DFT results

compound & space group & functional & bulk modulus [GPa] \\
\hline
LaRh6Si4 & P-6m2 & r²SCAN & 210 \\